First-principles data

monoclinic Hf₄S₄TeSe₃ (Cm) by rev-vdW-DF2 (remark: doubtful: it includes the strain energy of another functional's geometry) -> mixing enthalpy with respect to P21/m HfSSe and P21/m HfSTe 3.669 meV/atom